LaNiSn3 (space group I4mm) was studied in r²SCAN, where its average partial charge on lanthanum by Bader partitioning equals 1.46 e, its average partial charge on nickel by Bader partitioning equals -0.58 e and its average partial charge on tin by Bader partitioning equals -0.30 e.
Sr₃Pd₄Sb₄ (space group #47) was studied in r2SCAN+rVV10, where its average partial charge on strontium by Bader partitioning equals 1.43 e, its average partial charge on palladium by Bader partitioning equals -0.66 e and its average partial charge on antimony by Bader partitioning equals -0.41 e.
BiFeSe (space group #14) was studied in r²SCAN, where its average partial charge on bismuth by Bader partitioning equals 0.23 e, its average partial charge on iron by Bader partitioning equals 0.54 e and its average partial charge on selenium by Bader partitioning equals -0.77 e.
Sr₃YCr₂O₈ (space group #1) was studied in r2SCAN+U, where its average partial charge on strontium by Bader partitioning equals 1.58 e, its average partial charge on yttrium by Bader partitioning equals 2.20 e, its average partial charge on chromium by Bader partitioning equals 1.95 e and its average partial charge on oxygen by Bader partitioning equals -1.36 e.
TlScVCl₆ (space group #163) was studied in r2SCAN+U+rVV10, where its average partial charge on thallium by Bader partitioning equals 0.80 e, its average partial charge on scandium by Bader partitioning equals 2.02 e, its average partial charge on vanadium by Bader partitioning equals 1.45 e and its average partial charge on chlorine by Bader partitioning equals -0.71 e.
SrNi₂B₂ (space group #63) was studied in r²SCAN, where its average partial charge on strontium by Bader partitioning equals 1.38 e, its average partial charge on nickel by Bader partitioning equals -0.21 e and its average partial charge on boron by Bader partitioning equals -0.48 e.
Ag₂CuAlS₄ (space group #82) was studied in r²SCAN, where its average partial charge on silver by Bader partitioning equals 0.50 e, its average partial charge on copper by Bader partitioning equals 0.67 e, its average partial charge on aluminum by Bader partitioning equals 2.33 e and its average partial charge on sulfur by Bader partitioning equals -1.00 e.
Gd3Mg3CuIn2 (space group P-62m) was studied in r²SCAN, where its average partial charge on gadolinium by Bader partitioning equals 1.31 e, its average partial charge on magnesium by Bader partitioning equals 1.26 e, its average partial charge on copper by Bader partitioning equals -2.92 e and its average partial charge on indium by Bader partitioning equals -2.39 e.
AgTaS₂ (space group #194) was studied in r²SCAN, where its average partial charge on silver by Bader partitioning equals 0.31 e, its average partial charge on tantalum by Bader partitioning equals 1.65 e and its average partial charge on sulfur by Bader partitioning equals -0.98 e.
Within r²SCAN, K₂Pa(PO₄)₂ (space group #147) is found to have an average partial charge on potassium by Bader partitioning of 0.89 e, an average partial charge on protactinium by Bader partitioning of 2.83 e, an average partial charge on phosphorus by Bader partitioning of 3.87 e and an average partial charge on oxygen by Bader partitioning of -1.54 e.
Within r²SCAN, V₅MoGe₂ (space group #115) is found to have an average partial charge on vanadium by Bader partitioning of 0.58 e, an average partial charge on molybdenum by Bader partitioning of -0.42 e and an average partial charge on germanium by Bader partitioning of -1.23 e.
Within r2SCAN+rVV10, La₂AsTe (space group #123) is found to have an average partial charge on lanthanum by Bader partitioning of 1.59 e, an average partial charge on arsenic by Bader partitioning of -1.76 e and an average partial charge on tellurium by Bader partitioning of -1.41 e.
Within r²SCAN, Sc₃TaO₇ (space group #63) is found to have an average partial charge on scandium by Bader partitioning of 2.14 e, an average partial charge on tantalum by Bader partitioning of 3.04 e and an average partial charge on oxygen by Bader partitioning of -1.35 e.
Within r2SCAN+U+rVV10, KTlFe₂I₈ (space group #12) is found to have an average partial charge on potassium by Bader partitioning of 0.84 e, an average partial charge on thallium by Bader partitioning of 0.65 e, an average partial charge on iron by Bader partitioning of 1.15 e and an average partial charge on iodine by Bader partitioning of -0.47 e.
SrAu₂Bi (space group #225) was studied in r2SCAN+rVV10, where its average partial charge on strontium by Bader partitioning equals 1.39 e, its average partial charge on gold by Bader partitioning equals -0.79 e and its average partial charge on bismuth by Bader partitioning equals 0.18 e.
MgSc₃Hf₂N₆ (space group #12) was studied in r²SCAN, where its average partial charge on magnesium by Bader partitioning equals 1.72 e, its average partial charge on scandium by Bader partitioning equals 1.84 e, its average partial charge on hafnium by Bader partitioning equals 2.27 e and its average partial charge on nitrogen by Bader partitioning equals -1.97 e.
Cd₂(C₄O₄)(OH)₂ (space group #61) was studied in r2SCAN+rVV10, where its average partial charge on cadmium by Bader partitioning equals 1.40 e, its average partial charge on hydrogen by Bader partitioning equals 0.60 e, its average partial charge on carbon by Bader partitioning equals 0.89 e and its average partial charge on oxygen by Bader partitioning equals -1.26 e.
Within r²SCAN, Ca₃Ni₂Zn₂P₄ (space group #164) is found to have an average partial charge on calcium by Bader partitioning of 1.43 e, an average partial charge on nickel by Bader partitioning of -0.25 e, an average partial charge on zinc by Bader partitioning of 0.62 e and an average partial charge on phosphorus by Bader partitioning of -1.26 e.
Within r²SCAN, Sc₂ZnC (space group #194) is found to have an average partial charge on scandium by Bader partitioning of 1.62 e, an average partial charge on zinc by Bader partitioning of -1.01 e and an average partial charge on carbon by Bader partitioning of -2.23 e.
Cu₈Ga₂Si (space group #12) was studied in r²SCAN, where its average partial charge on copper by Bader partitioning equals -0.05 e, its average partial charge on gallium by Bader partitioning equals 0.20 e and its average partial charge on silicon by Bader partitioning equals 0.03 e.
Within r²SCAN, Ba₈PdAgAu₂ (space group #10) is found to have an average partial charge on barium by Bader partitioning of 0.91 e, an average partial charge on palladium by Bader partitioning of -1.87 e, an average partial charge on silver by Bader partitioning of -1.66 e and an average partial charge on gold by Bader partitioning of -1.86 e.
Within r²SCAN, ScNi₆P₄ (space group #187) is found to have an average partial charge on scandium by Bader partitioning of 1.62 e, an average partial charge on nickel by Bader partitioning of 0.14 e and an average partial charge on phosphorus by Bader partitioning of -0.61 e.
Within r²SCAN, Ca₂Zn₃Al (space group #8) is found to have an average partial charge on calcium by Bader partitioning of 1.35 e, an average partial charge on zinc by Bader partitioning of -0.87 e and an average partial charge on aluminum by Bader partitioning of -0.08 e.
Within r²SCAN, Ti₆Ga₂N (space group #139) is found to have an average partial charge on titanium by Bader partitioning of 0.88 e, an average partial charge on gallium by Bader partitioning of -1.66 e and an average partial charge on nitrogen by Bader partitioning of -2.00 e.